monoclinic TlMgRu2O8 (space group C2/m, no. 12) / r2SCAN meta-GGA / electrons per atom (filled shells, O 2p): 4.7 / band centre from the Fermi level (filled shells, O 2p): -4.28 eV